When a Ta atom (bonded to 5 N at 2.22 to 2.29 Å; 4.5 Å into the electrode from the electrode's outer plane) in a stack of amorphous HfO$_{2}$ sandwiched between TaN(001) electrodes with 4.8 additional O atoms/nm² is calculated with PBEsol ΔSCF on r2SCAN geometries (remark: atoms' shifts narrowly missed their lab check; one small model of the interface; the stack has a lower, rebuilt form), the Ta 4f binding energy relative to gas-phase TaF$_{5}$ (solid referenced to the Fermi level, gas to the vacuum level) is -11.65 eV, the Ta 4f binding energy shift relative to the average peak position in the electrode interior is -0.26 eV, the initial-state component of the tantalum 4f chemical shift from the mean peak position inside the electrode is -0.33 eV and the final-state contribution to the Ta 4f core-level shift relative to the mean line inside the electrode is 0.07 eV.